First-principles data

When the reaction C7H5O2* + H* → PhCOOH at a full inhibitor layer of benzoic acid (bound by PhCOOH + OH* → C7H5O2* + H2O; 5.0 per nm²) on a-HfO₂ with an OH site density of 6.7 sites/nm² (1.19 nm² supercell) is calculated with optB88-vdW//r2SCAN+rVV10 (remark: r2SCAN+rVV10 missed its lab check on layers' densities and losses; one patch of a glass that a learned potential made), the activation energy is 0.80 eV, the reaction energy ΔE, products in the adsorbed state is 0.57 eV, the reaction energy to the separated products is 1.81 eV and the byproduct desorption energy, E_des is 1.25 eV.
We ran r2SCAN+rVV10 on the reaction Ru(chd)(cymene·H)* + H2 → RuH(chd)* + cymene·H2 (with further changes of bonds) on amorphous WO3 with 4.1 OH per nm² (a model of tungsten's native oxide), carrying the product of O-H* + Ru(cymene)(chd) → O-Ru(chd)(cymene·H)* (1.46 nm² supercell) (remark: not checked against measurements; a lower path may exist; one patch of a glass that a learned potential made) and found that its reaction barrier from the adsorbed state is 1.08 eV and its ΔETS (vs. separated reactants) is 1.02 eV.
When the reaction SnCl4 → SnCl3* + Cl* (opening one of the surface's Si-Si bonds) on Si(100)-(2×1) with Cl-Si-Si-Cl surface dimers (one Cl per dimer atom) (1.18 nm² supercell) is calculated with HSE06-D3(BJ)//r2SCAN+rVV10 (remark: r2SCAN+rVV10 missed its lab check on barriers; an approximate top, which may be no true saddle; its electronic state is in doubt), the reaction barrier from the adsorbed state is 2.14 eV and the ΔETS (vs. separated reactants) is 1.73 eV.
We ran r2SCAN+rVV10 on the reaction N-H* + RuCp2 → N-Ru(C5H5)* + CpH (RuCp2 = bis(cyclopentadienyl)ruthenium) on β-Si3N4(0001) with 6.0 Cl and 6.0 NH per nm² (1.50 nm² cell) (remark: this method missed its lab check on barriers; a higher saddle may lie on the way) and found that its reaction barrier from the adsorbed state is 4.89 eV and its ΔETS (vs. separated reactants) is 4.45 eV.